Calculated properties

- Al diffusion in bulk Cu: RPBE (remark: the same calculation in r2SCAN missed its lab check) migration barrier of the Al_Cu–V_Cu complex 0.65 eV